Formula & System & Method & Remark & Activation energy E_a measured from the adsorbed state [eV] & Transition state energy E_TS referenced to the non-interacting reactants [eV] & ΔE‡_rev (adsorbed products → TS) [eV] & Overall barrier height including desorption, max(E_j − E_i) over all states i and later states j [eV] \\
\hline
a-SiO₂ (4.1 OH/nm²) & reaction O-H* + SiH2Me2 → O-SiHMe2* + H2 (first ligand exchange), 1.45 nm² cell & HSE06-D3(BJ)//r2SCAN+rVV10 with a ωB97M-V cluster correction & r2SCAN+rVV10 missed its lab check on barriers; one patch of a glass that a learned potential made & 1.82 & 1.13 & 2.50 & 1.82 \\